Calculated properties

Within r2SCAN-D4//PBE0-D3(BJ), gaseous Ru(dmae)2 (dmae: 2-dimethylaminoethoxo) (remark: a ground state's spin is unsure) is found to have a ΔE(BS singlet − triplet) of 3.0 kJ/mol.
Within harmonic transition-state theory on optB88-vdW//rev-vdW-DF2, the reaction SiH2I2* → SiHI2* + H* on Cu(111) (remark: the same calculation in rev-vdW-DF2 missed its lab check on barriers; an adsorbate has partly split; the barrier may be far too high, as the path may not begin at the reactant's lowest pose; it probably has a faster way to split; only an estimate, as no saddle converged; a reactant or product has no intact minimum) is found to have a log10 of the forward rate constant in s⁻¹ at 200 °C of 6.7, a log10 of the forward rate constant in s⁻¹ at 300 °C of 7.9 and a log10 of the forward rate constant in s⁻¹ at 400 °C of 8.7.